Simulation summary

Within LAK on r²SCAN geometries, an In atom (bonded to 6 O; 2.35 Å from the defect) at an O vacancy holding one H (charge -1; as H on metal; the missing O was bonded to 2 In and 2 Ga; nearest metals Ga at 1.8 Å, Ga at 2.2 Å, In at 2.3 Å, In at 2.3 Å and Ga at 3.4 Å) in amorphous In-Ga-Zn oxide (In:Ga:Zn = 4:1:1) (remark: such values missed their lab check, which had only other elements; a learned potential made the glass; the structure isn't a minimum in HSE06; it may ionize in a larger cell; metals trap two of the electrons, and in HSE06 such forms are almost never as stable as charge +1) is found to have a ¹¹⁵In quadrupolar coupling constant C_Q of -68 MHz.

Within RPBE on rescaled r²SCAN geometries, a free-standing (111) slab, 2.99 nm thick, of cubic aluminium (Al) [Fm-3m] (13 atomic layers thick, [10-1] transport direction, T = 300 K) (remark: not checked against measurements) is found to have a ballistic conductance per unit width at E − EF = -0.2 eV of 47.5 G₀/nm, a ballistic conductance per unit width at E − EF = -0.1 eV of 45.0 G₀/nm, a ballistic conductance per unit width at E − EF = +0.1 eV of 46.3 G₀/nm and a ballistic conductance per unit width at E − EF = +0.2 eV of 48.3 G₀/nm.

Within r²SCAN+rVV10, a free-standing (101) film of 3 cation layers cut from non-polar orthorhombic (Pbcn) ZrO2 (indexed on a 5.0 × 5.6 × 5.2 Å cell, bare) (remark: not checked against measurements; the Pbcn crystal isn't quite a minimum; the film left that phase as it relaxed, and what it became depends on the search) is found to have an effective coordination number in cation layer 1, counted from the surface with the higher vacuum level of 4.0, an effective coordination number in cation layer 2, counted from the surface with the higher vacuum level of 5.6 and an effective coordination number in cation layer 3, counted from the surface with the higher vacuum level of 5.4.

Within r²SCAN, a Ge-for-N substitution in wurtzite gallium mononitride (lowest-energy configuration for each charge state) (remark: not checked against measurements) is found to have a relaxation volume of the defect with charge +1, electron chemical potential at the VBM of 18.0 Å^3, a relaxation volume in charge state +1 with the Fermi level at the conduction band minimum of 23.7 Å^3, a change in formation energy per unit tensile biaxial strain in the (001) plane for charge state +1 with the Fermi level at the valence band maximum of -273 meV/% and a dE_f/dε (uniaxial stress ∥ [100], tensile ε > 0, q = +1, EF = E_VBM) of -92 meV/%.

Within r²SCAN+rVV10, Al0.83Sc0.17N:Y (8.33 cat%), layered hexagonal structure with the layers fixed flat (no applied stress, one SQS realization with cell contents Al36Sc8Y4N48) is found to have an effective coordination number around N of 4.4 and a mean bond distance of N to its bonded neighbours of 2.002 Å.

the reaction RhCp(CO)2* + H* → Rh(CO)2* + CpH* on Rh(211) was studied in harmonic transition-state theory on rev-vdW-DF2 (remark: this method missed its lab check on barriers; the saddle is only one stage's, and another may be higher; DFT didn't follow the whole path), where its log10(k_rev/s⁻¹) at 300 °C, per site at unit coverages equals 7.9.

Within HSE06 (partly with r²SCAN force constants) + T-matrix and Boltzmann transport, a Cr-for-In substitution in bixbyite diindium trioxide (C2-symmetric In site, charge +1, 2 unpaired electrons, no free-carrier scattering, 1e20 defects/cm³) (remark: the same calculation in r2SCAN missed its lab check on dopants that give free carriers; leaves out scattering by the defect's spin or reorientation) is found to have a ⟨τph-def⁻¹⟩ at 0.5 THz (mass difference only) of 0.0043 ns⁻¹, a ⟨τph-def⁻¹⟩ at 1 THz (mass difference only) of 0.066 ns⁻¹, a ⟨τph-def⁻¹⟩ at 1.5 THz (mass difference only) of 0.33 ns⁻¹, a ⟨τph-def⁻¹⟩ at 2 THz (mass difference only) of 1.0 ns⁻¹, a ⟨τph-def⁻¹⟩ at 3 THz (mass difference only) of 5.8 ns⁻¹ and a ⟨τph-def⁻¹⟩ at 4 THz (mass difference only) of 23 ns⁻¹.

the gas-phase reaction ZnH(OMe) → ZnH2 + HCHO was studied in transition-state theory on PBE0-D3(BJ) (remark: not checked against measurements), where its log10 of the high-pressure-limit rate constant in s⁻¹ at 200 °C equals -4.0, its log10 of the high-pressure-limit rate constant in s⁻¹ at 300 °C equals -1.0 and its log10 of the high-pressure-limit rate constant in s⁻¹ at 400 °C equals 1.2.

The ligand transfer O* + BF3 → O-BF2* + F*, which hands F to a top Hf atom (originally bonded to 6 O) on unmodified (-111) face of monoclinic-phase HfO2 (surface area of 1.31 nm² per cell) was studied in rev-vdW-DF2//r²SCAN+rVV10 (remark: not checked against measurements; a higher saddle may lie on the way; the saddle covers only a later part of the step), where its intrinsic activation energy (relative to the adsorbed reactant) equals 0.38 eV and its transition state energy with respect to the separated reactants equals -1.76 eV.

Within LDA, anatase-type TiO2 with Ti-site co-doping by 1 La and 1 Ta per 8 formula units (most stable of the configurations tested, unstressed P1 structure, axes as in ideal anatase with a ≤ b, single-domain constant-strain values at 0 K) (remark: the same calculation in r2SCAN+rVV10 missed its lab check; the cell is polar, so this may be a frozen ferroelectric's response) is found to have an average static permittivity ⟨εs⟩ of 47.2, a static dielectric constant along a of 40.7, a static εr along b of 75.9 and a static dielectric constant along c of 24.9.

Within rev-vdW-DF2, CCCHCHCHO* → CCCHCCHO* + H* on Cu(111) is found to have a transition-state C–H bond length for the bond being broken of 1.65 Å, a TS imaginary mode frequency with a frozen slab (absolute value) of 817 cm⁻¹, a Bader charge on the adsorbate in the transition state (net) of -1.06 e and a zero-point energy contribution to the forward activation barrier of -0.21 eV.

the reaction Mo((CH3)3CN)2(N(CH3)2)* → Mo((CH3)3CN)2* + N(CH3)2* on Mo(110) was studied in harmonic transition-state theory on r²SCAN+rVV10//rev-vdW-DF2 (remark: the same calculation in rev-vdW-DF2 missed its lab check on barriers), where its log10 of the forward rate constant in s⁻¹ at 200 °C equals 8.2, its log10 of the forward rate constant in s⁻¹ at 300 °C equals 9.0 and its log10 of the forward rate constant in s⁻¹ at 400 °C equals 9.7.

Within ωB97X-D3(BJ), gaseous GaMe2(SMe)⁺ (doublet, cation of: (methanethiolato)dimethylgallium) is found to have a zero-point energy EZP of 3.009 eV.

An O atom (bonded to 4 In; 2.92 Å from the defect) at interstitial H (charge -1; as a hydroxyl; nearest metals In at 2.6 Å, In at 2.7 Å, In at 2.7 Å, In at 2.8 Å and In at 2.9 Å) in amorphous InGaZnO_x (In/Ga/Zn molar ratio 10/1/1) was studied in r²SCAN (remark: not checked against measurements; a learned potential made the glass; it may ionize in a larger cell; metals trap two of the electrons, and in HSE06 such forms are almost never as stable as charge +1; without the cell's charged background, about 0.2 eV higher per unit of positive charge; with the core hole its sign may differ), where its O 1s BE shift (initial state only) vs. mean O BE of the defect-free film equals -0.12 eV and its O 1s binding energy shift in the initial-state approximation, relative to the same atom without the defect equals -0.20 eV.

Within r²SCAN, an O atom (bonded to 2 In and 1 Zn; 3.57 Å from the defect) at interstitial H (charge +1; as a hydroxyl; nearest metals In at 2.5 Å, In at 2.6 Å, Zn at 2.7 Å, In at 2.8 Å and Zn at 2.8 Å) in amorphous InGaZnO_x (In/Ga/Zn molar ratio 1/1/2) (remark: such values missed their lab check; a learned potential made the glass) is found to have an electric quadrupole coupling constant C_Q of the O-17 nucleus of 6.16 MHz and an electric field gradient asymmetry parameter of 0.12.

The reaction O-H* + Mo(NtBu)2(NMe2)2 → O-Mo(NtBu)2(NMe2)* + HNMe2 (Mo(NtBu)2(NMe2)2 = bis(tert-butylimido)bis(dimethylamido)molybdenum) at a full inhibitor layer of aniline (bound by aniline + OH* → C6H6N* + H2O; 4.5 per nm²), less one molecule per cell, on amorphous Al2O3 film surface with an areal OH density of 7.2/nm² (1.11 nm² slab cell, gas phase at 10 Pa) was studied in transition-state theory on optB88-vdW//r²SCAN+rVV10 (remark: not checked against measurements; crowded by its periodic images; from a constrained structure, not a true saddle; one patch of a glass that a learned potential made; the final products' energy is unknown; the slab has a lower form; with estimated vibrations), where its lg(r_net / s⁻¹) per site, competing pathways excluded, T = 150 °C equals -66.2, its lg(r_net / s⁻¹) per site, competing pathways excluded, T = 250 °C equals -54.6 and its lg(r_net / s⁻¹) per site, competing pathways excluded, T = 350 °C equals -46.7.